orthorhombic CdMg₂O₃ in Cmc2₁ by GW (G0W0 from r2SCAN) → calculated energy gap 3.04 eV